{"formula": "HfSiO4", "sg": "I41/amd", "case": "Pt on Hf's site", "xc": "G₀W₀@r2SCAN + r2SCAN relaxation energies", "remark": "spin-orbit coupling matters here, and is left out; less sure for a partly filled d or f shell; the host's gap may be too narrow; not converged with the cell's size; not checked against measurements", "(−1/0) defect level above the top of the valence band [eV]": 3.08, "(−2/−1) defect level above the top of the valence band [eV]": 4.34}